Simulation summary

a mean-field microkinetic model on r2SCAN+rVV10//rev-vdW-DF2 (worse than guessing on published processes) gives Mo growth on Mo(110) by thermal ALD, half-cycle A: MoO2Cl2, half-cycle B: (CH3)3CNH2 (doses: 10 Pa for 2 s then 100 Pa for 10 s, with 5 s purges) (remark: this model missed its lab check; saturation is unsure, as dense layers rebuild the surface; no growth of Mo; that may be false, as this functional puts deposition too far uphill) a net GPC (Mo, 200 °C) of 0.00 atoms/nm².